DFT results

compound & symmetry & system & theory & remark & result \\
\hline
orthorhombic Ti3MoSi4 (0 1 0) & Cmc2_1, orthorhombic & 9.9 Å film & r²SCAN & - & mean distance to the nearest neighbour 2.443 Å; distance between the film's outermost nuclei 9.065 Å; shortest distance between two atoms 2.344 Å \\
monoclinic Ba4SbI5 (0 1 0) & C2/m, monoclinic & 10.1 Å film & r²SCAN & - & mean distance to the nearest neighbour 3.406 Å; distance between the film's outermost nuclei 8.320 Å; shortest distance between two atoms 3.289 Å \\
rock salt PbSe & - & Ca_Pb center, 1 in 16 & r²SCAN & - & substitution energy -3.2 eV \\
stannite-type Cu2CdSnTe4 & - & Mg_Cu center, 1 in 8 & r²SCAN & - & lattice constant a 6.309 Å; lattice constant c 12.48 Å; mean distance from the doped site to its 4 nearest neighbours 2.785 Å; change in volume per atom 2.559 % \\
tetragonal PbTiO3 & - & Re_Pb center, 1 in 8 & r2SCAN+rVV10 & - & net spin moment of the cell 3 μB; largest spin moment on one atom 1.482 μB \\
orthorhombic TiSnS2Se2 (1 1 0) & Imm2, orthorhombic & 15.3 Å film & optB88-vdW & doubtful: it includes the strain energy of another functional's geometry & surface energy 0.3 J/m2 \\
rhombohedral CdSn3Se4 & R-3m, rhombohedral & - & PBEsol & - & lattice constant a 4.171 Å; lattice constant c 40.37 Å; density 6.424 g/cm³; mean distance to the nearest neighbour 2.919 Å; shortest distance between two atoms 2.846 Å \\
tetragonal Zr3In2Al & P4/mmm, tetragonal & - & PBEsol & - & bulk modulus 106 GPa \\
orthorhombic Sc5PS4 (0 1 0) & Immm, orthorhombic & 10.3 Å film & PBEsol & - & work function 3.0 eV \\
hexagonal TaSnSe2 & P-6m2, hexagonal & - & r2SCAN-L & doubtful: it includes the strain energy of another functional's geometry & formation energy -0.6 eV/atom \\
trigonal ZrNb3Al2C2 (11-20) & P3m1, trigonal & 7.8 Å film & PET-OMAD-S (machine-learned potential) & - & surface energy 2.5 J/m2 \\
orthorhombic RuB2 & - & vanadium substituting for Ru, 1 in 8 & HSE06 & doubtful: it includes the strain energy of another functional's geometry & substitution energy -0.9 eV \\